Task: estimate the DFT-PBEsol result for CsSrCO3F in P-6m2 (-0.75% biaxial strain in the (11-20) plane).
Answer: volume 17 Å³/atom

Q: What does DFT-r2SCAN give for RbFeSe$_2$ in C2/c?
A: The calculated band gap is 1.1 eV.

Task: estimate the MS-B86bl result for IrB2 in Pmmn.
Answer: volume 9 Å³/atom

Task: estimate the DFT-PBEsol result for Y$_6$WO$_{12}$ in R$\bar{3}$ (+2.4% [0001] uniaxial strain, lateral dimensions fixed).
Answer: lowest optical phonon at the zone centre (negative if imaginary) 107.1 cm⁻¹

Task: estimate the HISS result for InGeSb$_2$ in R$\bar{3}$m.
Answer: volume 26 Å³/atom

Task: estimate the vdW-DF3-opt1 result for NbCo2Cu in Immm.
Answer: volume 12 Å³/atom

Q: What does DFT-PBEsol give for Sr$_2$SeF$_2$ in I4/mmm?
A: The elastic constant C13 is 30.28 GPa, the elastic constant C33 is 102.0 GPa, the elastic constant C44 is 15.40 GPa, the Poisson's ratio (Hill average) is 0.304, the longitudinal speed of sound in a polycrystal is 4.278 km/s and the transverse speed of sound in a polycrystal is 2.270 km/s.

Q: What does HISS give for LuAg$_2$In in I4/mmm?
A: The density of states within about 0.4 eV of the Fermi level is 0.257 states/eV per atom.

Q: What does DFT-r2SCAN give for MgCdZnTe$_3$ in R3m?
A: The formation energy is -0.7 eV/atom.

Q: What does r²SCAN+rVV10 give for PtSnO in P3m1?
A: The formation energy is -0.6 eV/atom.

Task: estimate the DFT-PBEsol result for IrCu in P4mm.
Answer: volume 13 Å³/atom

As measured, Bi2Te3 (hexagonal, R-3m) has a density of 7.74 g/cm³ (298 K).
Q: What does r²SCAN+D3(BJ) give for Bi$_2$Te$_3$ in Cm?
A: The lattice constant a is 7.568 Å, the lattice constant b is 4.374 Å, the lattice constant c is 10.98 Å, the density is 7.517 g/cm³, the mean distance to the nearest neighbour is 3.094 Å and the mean distance from Bi to its 6 nearest neighbours is 3.163 Å.